a regular Ge-Ge bond with added 2 H near the interface of GeO2 on Ge(001), 1.1 Å into the Ge from interface 1; TASK (remark: one site in one model; a metastable level in HSE06; the passivant doesn't stay bonded at the defect; its depth differs with its charge; the same calculation in HSE06 missed its lab check); ε(+2/+1) − E_VBM, Ge: 0.25 eV